Simulation summary

LAK on r²SCAN geometries predicts that an O atom (bonded to 1 In and 2 Zn; 3.63 Å from the defect) at an O vacancy (charge +2; the missing O was bonded to 1 In and 3 Zn; nearest metals Zn at 1.9 Å, In at 2.1 Å, Zn at 2.2 Å, Zn at 3.1 Å and Zn at 3.2 Å) in amorphous In-Zn oxide (In:Zn = 1:1) (remark: such values missed their lab check; a learned potential made the glass) has a quadrupole coupling C_Q of ¹⁷O of 3.37 MHz.
HSE06 (relaxed in HSE06) gives hydrogen-occupied oxygen vacancy (one H) in a-In-Ga-Zn-O, metal atomic ratio In:Ga:Zn = 10:1:1 (remark: a learned potential made the glass; not checked against measurements; the RPA puts such levels lower in energy; leaves out sites that trap nothing; some of its traps are shallow in r2SCAN, and may ionise in a larger cell) a standard deviation over sites of the transition level (+1/-1) of 0.35 eV and a standard deviation over sites of the transition level (+1/-1, after any downhill hop at each charge) of 0.32 eV.
r²SCAN+rVV10 gives 4H-SiC(0001), with one H on each top Si atom, after adsorbing 6.1 H per nm² (0.98 nm² slab cell) (remark: a rebuilt layer, which a real surface needn't reach; on the hexagonally stacked one of this polytype's two terraces) a mean Bader charge before the modification (surface Si bonded to 1 H of the added atoms) of 2.88 e, a mean length of the intact back bonds to C before the modification (surface Si bonded to 1 H of the added atoms) of 1.885 Å and a mean length of the intact back bonds to C after the modification (surface Si bonded to 1 H of the added atoms) of 1.868 Å.
r²SCAN on r²SCAN+rVV10 geometries predicts that a C atom (in C11H24N3Zr; bonded to 3 H and N; C-N 1.47 Å; one of 4 alike) of reacted ZrCp(NMe2)3 (turned into C11H24N3Zr (with H from the slab, on O)) on a-SiO$_{2}$ functionalized with OH at 4.1 groups/nm² (θ = 0.69 nm⁻²) (remark: one small patch, and a learned potential made the glass; the surface is metastable, as it has a lower form; other products may be lower) has a Bader charge of C (ground state) of 0.39 e, a Bader charge of C (with the core hole, counting its charge) of -0.77 e, an adsorbate's gain of Bader electrons with the core hole (which overstates the charge transfer) of 0.03 and a range of the initial-state C 1s shifts over the like atoms (highest less lowest) of 0.26 eV.
r2SCAN gives interstitial H near the interface of SiO2 on Si0.5Ge0.5(001) strained to Si (2.1 Å into the Si0.5Ge0.5 from interface 1, bonded to 2 Si at charge +1, bonded to 1 Si at charge -1) (remark: one site in one model; one charge is only metastable; includes a wider rearrangement of the stack; its depth differs with its charge; the same calculation in HSE06 missed its lab check) a transition level above valence band of Si0.5Ge0.5 (0/-1) of -0.06 eV.
r²SCAN on r²SCAN+rVV10 geometries predicts that a freestanding (001)-oriented HfO$_{2}$ thin film 6 cation layers thick, cut from the ferroelectric orthorhombic Pca2_1 phase (polar axis ∥ c, per 1×2 cell of 52 Å²: 2 OH⁻ on the positive face, 2 H⁺ on the negative face, 1 Be-for-Hf substitutions, 1 O vacancy, with Be in the surface cation layer at the negative end of the polarization) (remark: not checked against measurements; includes a lasting rearrangement of the host) has a solution energy (taking up wurtzite BeO and giving off monoclinic HfO2) of -0.045 eV per Be.
r2SCAN gives the Si primary knock-on atom (PKA) in trisilicon tetranitride (β-Si$_{3}$N$_{4}$ form, 0 K, 182-atom system, one knock-on event transferring 39.1 eV to an atom with 4 bonded N neighbours, aimed 25° away from one and about 3° away from [11$\bar{2}$0], initial line of flight missing the N site 1.6 Å ahead by 0.7 Å) (remark: not checked against measurements) a potential energy over the perfect crystal's (at the trajectory's highest frame) of 33.20 eV.
r²SCAN with a full core hole predicts that an O atom (neighbours Ga at 1.84 Å (which has 5 O), In at 2.08 Å (6 O), In at 2.14 Å (6 O)) in amorphous multicomponent oxide with In, Ga and Zn cations in a mole ratio of 3:1:1 (quenched sample no. 1, free of defects, convolved with a 1 eV broadening function, energies calibrated on the observed peak of ZnO) (remark: not checked against measurements; a learned potential made the glass) has a peak cross-section of the O K-edge absorption (1st of 2 peaks) of 0.79 Mb and a peak cross-section of the O K-edge absorption (2nd of 2 peaks) of 0.95 Mb.
ωB97M-V without VV10//ωB97X-D3(BJ) gives gaseous OsOF (name: fluorooxoosmium) a dipole moment of 0.09 D.
RPA@PBEsol//r²SCAN+rVV10 predicts that NH$_{3}$ on unpassivated, bare Pt(111) (adsorbed as the whole molecule, 0.94 per square nanometre) (remark: this method missed its lab check) has an adsorption energy (negative if bound) of -1.11 eV.
ωB97M-V//ωB97X-D3(BJ) predicts that the gas-phase ion-pair formation e⁻ + i-Si4H10 → Si(SiH3)3⁺ + H⁻ + e⁻ (remark: not checked against measurements) has a thermochemical threshold energy at 0 K of 9.96 eV.
r²SCAN+rVV10 predicts that the reaction InCl* + F* + SiCl4(g) → InCl2* + SiFCl3(g) at a top In atom (originally bonded to 3 O and 3 F) on bixbyite-structure In$_{2}$O$_{3}$(111) fluorinated to 3.4 F per nm² (1.78 nm² slab cell) (remark: not checked against measurements; a state may be metastable) has a reaction energy of the ligand's uptake of -0.86 eV.
HSE06 gives Ru on Hf's site in HfO2 (Pca21) (with the pure elements as reservoirs) (remark: a hybrid suits this metal reservoir poorly; not checked against measurements) a formation energy with Fermi level at valence band top (charge -1) of 11.66 eV, a formation energy with Fermi level at valence band top (charge -2) of 15.63 eV and a formation energy with Fermi level at valence band top (charge -4) of 25.38 eV.
DD-r²SCAN gives a pair made of oxygen on the phosphorus site and a hydrogen interstitial defect (O$_\text{P}$–H$_\text{i}$) in zinc blende gallium monophosphide (ground-state structure at each charge state q) (remark: not checked against measurements) a relaxation volume (charge 0) of -7.5 Å³, a slope of the formation energy with tensile biaxial strain in the (001) plane (charge 0) of 49 meV/%, a slope of the formation energy with tensile strain under uniaxial stress along [110] (charge 0, minimum over orientations) of -44 meV/% and a slope of the formation energy with tensile strain under uniaxial stress along [110] (charge 0, maximum over orientations) of 92 meV/%.
ωB97M-V//ωB97X-D3(BJ) predicts that the gas-phase dissociative electron attachment e⁻ + CH2Ph → Ph⁻ + CH2 (parent molecule: benzyl radical) (remark: not checked against measurements) has a thermochemical threshold energy at 0 K of 4.18 eV.
r2SCAN predicts that a Zn atom (with a share of the trapped electrons; neighbours O at 2.05, 2.14 and 2.14 Å; nearest metal Ga at 2.46 Å; 2.31 Å from the defect) at interstitial H (charge -1; as a hydroxyl; nearest metals Ga at 2.3 Å, Zn at 2.3 Å, Zn at 2.4 Å, Zn at 2.6 Å and Zn at 2.7 Å) in amorphous Ga-Zn-O with Ga:Zn = 1:2 (remark: such values missed their lab check; a learned potential made the glass; metals trap two of the electrons, and in HSE06 such forms are almost never as stable as charge +1; includes a lasting rearrangement of the glass) has a quadrupole coupling C_Q of ⁶⁷Zn of -25.7 MHz and a field-gradient asymmetry η of 0.57.
RPBE on r²SCAN+rVV10 geometries predicts that one Na atom on suspended single-layer 1H-MoS$_{2}$ with a vacancy cluster of one Mo plus its six nearest-neighbour S atoms (remark: the same calculation in r2SCAN+rVV10 missed its lab check; the empty opening is metastable) has a binding energy (at its deepest site, against the free atom, positive if bound) of 2.71 eV, an energy relative to the free atom (at the transition state for passing through) of -2.16 eV, an energy relative to an adatom on the pristine sheet (at its deepest site) of -1.84 eV and an energy relative to an adatom on the pristine sheet (at the transition state for passing through) of -1.29 eV.
r²SCAN+rVV10//rev-vdW-DF2 predicts that NO adsorbed on Si-terminated tetragonal WSi2(112) (remark: the same calculation in rev-vdW-DF2 missed its lab check on binding energies; the surface itself rearranges) has a harmonic free energy of adsorption at 10 Pa (200 °C) of -1.44 eV, a harmonic free energy of adsorption at 10 Pa (300 °C) of -1.18 eV and a harmonic free energy of adsorption at 10 Pa (400 °C) of -0.92 eV.
ωB97X-D3(BJ) gives gaseous Ru(PhEt)(dmbd)⁺ (doublet, cation of: (2,3-dimethylbutadiene)(ethylbenzene)ruthenium) a Hirshfeld charge on the Ru atom of 0.41 e, a Hirshfeld charge on the ethylbenzene ligand of 0.42 e, a Hirshfeld charge on the 2,3-dimethylbutadiene ligand of 0.18 e, a Hirshfeld spin population on the Ru atom of 0.69, a Hirshfeld spin population on the ethylbenzene ligand of 0.11 and a Hirshfeld spin population on the 2,3-dimethylbutadiene ligand of 0.20.
RPBE//rev-vdW-DF2 predicts that CCHCHCHC(C)CHC(ads) → CCHC(C)CHCCHC(ads) + H(ads) on the Ru(10$\bar{1}$1) surface (remark: not checked against measurements) has a reaction energy (each species adsorbed separately) of -0.38 eV.
HSE06 on r²SCAN geometries predicts that an H atom (neighbours Zn at 1.94 Å (which has 4 O), In at 2.17 Å (5 O); nearest O at 2.21 and 2.25 Å) with the most spin in its sphere at interstitial H (charge 0; as H on metal; nearest metals Zn at 1.9 Å, In at 2.2 Å, Ga at 2.2 Å, Ga at 3.1 Å and Ga at 3.3 Å) in amorphous multicomponent oxide with In, Ga and Zn cations in a mole ratio of 1:3:2 (remark: a learned potential made the glass; the structure isn't a minimum in HSE06; this form is never the stable one in HSE06) has an isotropic ¹H hyperfine coupling of 1059 MHz, a principal ¹H hyperfine value (smallest in size) of 1055 MHz, a principal ¹H hyperfine value (middle in size) of 1060 MHz and a principal ¹H hyperfine value (largest in size) of 1062 MHz.
optB88-vdW//rev-vdW-DF2 predicts that the decomposition of adsorbed SiHOC(CF$_{3}$)(CHC(CF$_{3}$)(O)) to adsorbed hfac and SiH on Rh(111) (hfac: hexafluoroacetylacetonate) (remark: the same calculation in rev-vdW-DF2 missed its lab check) has an activation barrier from the adsorbed reactant of 0.62 eV.
r²SCAN-D4//ωB97X-D3(BJ) gives homolytic cleavage of the In–H bond in gaseous InH (remark: not checked against measurements) a bond dissociation energy at 0 K of 2.42 eV.
r²SCAN-D4//ωB97X-D3(BJ) predicts that the gas-phase dissociative ionization e⁻ + SnMe2Br → SnMeBr + CH3⁺ + 2 e⁻ (remark: not checked against measurements) has a thermochemical threshold energy at 0 K of 11.47 eV.
PBE0-D3(BJ)/SMD//B3LYP-D4 predicts that Ge-N scission by OH⁻ at an oxidized Ge nitride surface (aqueous, cluster model Ge(OH)$_{3}$-NH$_{2}$) (3 additional explicit water molecules, 1 M etchant, associative mechanism) (remark: this method missed its lab check; the change with temperature is unreliable) has a log10 of the Eyring rate per bond in s⁻¹ (80 °C, 1 mol/L of etchant) of 7.1.
HSE06 gives a pair made of a hydrogen interstitial defect and a hydrogen interstitial defect (H$_\text{i}$–H$_\text{i}$) in hexagonal germanium oxide (ground-state structure at each charge state q) (remark: not checked against measurements) a relaxation volume (charge 0) of 15.4 Å³, a slope of the formation energy with tensile biaxial strain in the (001) plane (charge 0) of -62 meV/%, a slope of the formation energy with tensile strain under uniaxial stress along [100] (charge 0, minimum over orientations) of -26 meV/% and a slope of the formation energy with tensile strain under uniaxial stress along [100] (charge 0, maximum over orientations) of -17 meV/%.
HSE06 predicts that a vacancy of Sn next to interstitial H in rutile SnO2 (P42/mnm) (charge -2, spin 1/2, about C1 symmetry, nucleus: Sn with 6 O at 2.06 to 2.08 Å, 3.58 Å from the atom with the most spin) (remark: the isotropic part lacks core polarization) has an isotropic ¹¹⁹Sn hyperfine coupling a of 20.8 MHz and an axial ¹¹⁹Sn hyperfine coupling b (A∥ = a + 2b) of -0.81 MHz.
LDA gives BaTiO$_{3}$ perovskite (R3m, stress-free, axes a$_{pc}$ ≤ b$_{pc}$ ≤ c$_{pc}$) (remark: the same calculation in r2SCAN+rVV10 missed its lab check; the cell is polar, so this may be a frozen ferroelectric's response) a soft-mode frequency along a of 157 cm-1, a soft-mode frequency along b of 157 cm-1, a soft-mode frequency along c of 157 cm-1, a soft-mode share of the ionic permittivity along a of 0.18, a soft-mode share of the ionic permittivity along b of 0.18 and a soft-mode share of the ionic permittivity along c of 0.78.
r2SCAN gives an O atom (bonded to 3 In and 1 Zn; 2.75 Å from the defect) at an O vacancy holding one H (charge +1; as H on metal; the missing O was bonded to 4 In; nearest metals In at 2.2 Å, In at 2.3 Å, In at 2.5 Å, In at 2.5 Å and Ga at 3.5 Å) in amorphous InGaZnO4 of low density (5.53 g/cm³) (remark: not checked against measurements; a learned potential made the glass; without the cell's charged background, about 0.2 eV higher per unit of positive charge; with the core hole its sign may differ) an initial-state O 1s binding-energy shift (relative to its element's mean in the defect-free film) of 0.30 eV and an initial-state O 1s binding-energy shift (relative to the same atom without the defect) of 0.30 eV.
r2SCAN gives the intrinsic stacking fault on (111) in ZnSe (F-43m) (under 2% tensile biaxial strain in the plane) an expansion normal to the fault of 0.03 Å and a step in an electron's potential energy across the fault (going towards the cation face) of 0.032 eV.
r²SCAN+rVV10 predicts that antipolar o-HfO$_{2}$ (Pbca) containing 12.5% Gd and 6.25% Ge on a cation basis plus compensating V_O on 3.12% of the O sublattice (0 GPa, Hf$_{26}$Gd$_{4}$Ge$_{2}$O$_{62}$ quasirandom supercell, single configuration) (remark: not checked against measurements; a more distorted form of the stress-free antipolar phase is lower) has an energy relative to the polar Pca21 phase of 2.6 meV per formula unit.
r²SCAN+rVV10//rev-vdW-DF2 gives the surface reaction Al(N(CH$_{3}$)$_{2}$)3(ads) + TiCl$_{4}$(ads) → Al(N(CH$_{3}$)$_{2}$)3Cl(ads) + TiCl$_{3}$(ads) on Al-terminated Al$_{3}$Ti(110) (remark: the same calculation in rev-vdW-DF2 missed its lab check) an activation barrier from the separately adsorbed reactants of 1.40 eV.